[r²SCAN+rVV10] Hf0.5Zr0.5O2:(Mg,Nb) in the polar Pca2₁ phase, on 6.25% and 12.5% of cation sites respectively, zero stress, one Hf13Zr13Nb4Mg2O64 special quasirandom structure (SQS): ⟨Z*⟩ of Nb = 6.16 e, ⟨Z*⟩ of Hf = 5.29 e, ⟨Z*⟩ of Zr = 5.35 e, ⟨Z*⟩ of Mg = 2.41 e, ⟨Z*⟩ of O = -2.62 e